compound, space group, case, method, remark, energy of formation [eV]
W3Si5C8, "Cm, No. 8", "neutral W vacancy (V_W) (site 2 of 3), 32 atoms per supercell, pure elements as reference", vdW-DF, doubtful: it includes the strain energy of another functional's geometry, 1.33
Pd2AsSe, P21/c, "neutral Se interstitial, 32-atom cell, from the pure elements", r2SCAN, -, 2.17
Y8Ge3TeSe4, R-3m, "neutral B interstitial, 32-atom cell, from the pure elements", PBEsol, -, 2.09
Mo2CrIr5, Amm2, "neutral Mo-on-Ir antisite (site 2 of 3), 32-atom cell, from the pure elements", MS0, doubtful: it includes the strain energy of another functional's geometry, 0.87
Ca4RhAu3, "R-3m, No. 166", "neutral Au vacancy (V_Au) (8-fold site), 32 atoms per supercell, pure elements as reference", HSE06, doubtful: it includes the strain energy of another functional's geometry, 1.06
Fe2Co3, "I4/mmm, No. 139", "neutral Co on the Fe site (Co_Fe), 25-atom simulation cell, Fe-rich chemical potentials", SevenNet-0 (machine-learned potential), doubtful: it relaxed to a cell whose proportions differ from the given one's by over 8%, 0.51
anatase-type SnO2, -, "neutral native O interstitial (O_i), 30-atom simulation cell, Sn-rich chemical potentials", r2SCAN, -, 4.90
Ca2Cu4Zn3Al, "P-4m2, No. 115", "neutral Cu on the Zn site (Cu_Zn) (4-fold site), 30 atoms per supercell, pure elements as reference", HSE06, doubtful: it includes the strain energy of another functional's geometry, 0.28
W2B3, "Imm2, No. 44", "neutral W vacancy (V_W) (8-fold site), 25-atom simulation cell, B-rich chemical potentials", rev-vdW-DF2, doubtful: it includes the strain energy of another functional's geometry, 2.84
AuCuInSn3, P3m1, "neutral Au vacancy (next to 1 Au, 1 In and 6 Sn), 36-atom cell, from the pure elements", vdW-DF3-opt2, doubtful: it includes the strain energy of another functional's geometry, 0.55
Pd2AuBi4, "R-3m, No. 166", "neutral Pd vacancy (V_Pd), 28 atoms per supercell, pure elements as reference", PBEsol, -, 1.05
RbEuO2, "R-3m, No. 166", "neutral Eu vacancy (V_Eu), 28 atoms per supercell, pure elements as reference", r2SCAN, doubtful: it includes the strain energy of another functional's geometry, 9.64
KCu2BiCl6, "R-3, No. 148", "neutral K vacancy (V_K), 40 atoms per supercell, pure elements as reference", PBEsol, -, 3.48
Pb5HgTe6, "C2/m, No. 12", "neutral Te vacancy (V_Te) (site 2 of 2), 36 atoms per supercell, pure elements as reference", optB86b-vdW, doubtful: it includes the strain energy of another functional's geometry, 1.48
W3MoS2Se6, "P-6m2, No. 187", "neutral native S interstitial (S_i), 36 atoms per supercell, pure elements as reference", rVV10, -, 1.34
Ti4O, "Pmmm, No. 47", "neutral O vacancy (V_O) (site 1 of 3), 30-atom simulation cell, Ti-rich chemical potentials", PBEsol, -, 0.00
Sc4CNO2, "I4/mmm, No. 139", "neutral Sc vacancy (V_Sc) (next to 2 C, 2 N and 2 O), 40 atoms per supercell, pure elements as reference", HSE06, doubtful: it includes the strain energy of another functional's geometry, 5.04
In5Ga3As5Sb3, "Cm, No. 8", "neutral As on the Sb site (As_Sb) (site 1 of 3), 48 atoms per supercell, pure elements as reference", r²SCAN+SOC, doubtful: it includes the strain energy of another functional's geometry, -0.55
La3YGa4, P4/mmm, "neutral La vacancy (14-fold site), 32-atom cell, from the pure elements", LDA, doubtful: it includes the strain energy of another functional's geometry, 2.85
Ti3Ag3S8, R-3m, "neutral Ti-on-Ag antisite (4-fold site), 28-atom cell, from the pure elements", BLYP, doubtful: it includes the strain energy of another functional's geometry, -2.81
Nb3Mo5CN7, "Pm, No. 6", "neutral Mo vacancy (V_Mo) (site 1 of 5), 32 atoms per supercell, pure elements as reference", PET-OMat-S (machine-learned potential), -, 2.70
Co4Ni3Ag, "P2/m, No. 10", "neutral Ag on the Co site (Ag_Co) (next to 4 Ag, 6 Co and 2 Ni), 32 atoms per supercell, pure elements as reference", MACE-MPA-0 (machine-learned potential), -, 0.74
Cu2HgSnSe3Te, "Cm, No. 8", "neutral Se vacancy (V_Se) (site 2 of 2), 32 atoms per supercell, pure elements as reference", r2SCAN, -, 1.46
Hf6Fe5Ni, "Immm, No. 71", "neutral Hf on the Fe site (Hf_Fe) (site 2 of 3), 24 atoms per supercell, pure elements as reference", AM05, doubtful: it includes the strain energy of another functional's geometry, 2.41